DFT results

Formula	Space group	System	Theory	Result	expt.
monoclinic Ge2OsTe2	P2_1/c, No. 14	-	r²SCAN+rVV10	crystal density 8.85 g/cm³; E_hull (compound itself excluded from the hull) 171 meV/atom; crystal binding energy relative to isolated atoms 4.24 eV atom⁻¹	-
MnSi3P5	P1	-	r²SCAN	crystal density 3.42 g/cm³; E_hull (compound itself excluded from the hull) 64 meV/atom; crystal binding energy relative to isolated atoms 4.01 eV atom⁻¹	-
alpha-V2O5	Pmmn	-	r²SCAN+U+rVV10	modulus of rigidity 40 GPa; Young's modulus of elasticity 102 GPa	-
tetragonal HfO2 (hafnium(IV) oxide)	I4_1/amd, No. 141	temperature: 300	Boltzmann equation in PET-OMat, on a structure that the potential relaxed and DFT didn't	Tr(κL)/3 at 300 K (BTE, ML interatomic potential) 16.95 W m-1 K-1; κph at 300 K along the most thermally conductive direction, from the BTE using a machine learning potential (MLP) 20.44 W m-1 K-1; lattice thermal conductivity along the least conductive direction at 300 K (BTE, machine-learned potential) 9.97 W m-1 K-1; κph anisotropy ratio (max/min, 300 K, MLFF + BTE) 2.05; directionally averaged lattice thermal conductivity κL of the isotopically pure crystal at 300 K from the phonon BTE with an ML potential 17.02 W m-1 K-1; MLIP-predicted mean relative line width of the phonon modes at 300 K from the Peierls-Boltzmann equation 1.47 %	HfO2 (monoclinic, P21/c): thermal conductivity 1.14 W/(m K)